DFT results

## Ca4As2S (I-42d), (100) surface, ending in half a plane of Ca over 2 S, from the bulk band edges
r²SCAN results
electron affinity: 1.49 eV

## triclinic TiBiAsO₅ (P-1, no. 2)
r2SCAN+rVV10 results
volume: 13.9 Å³/atom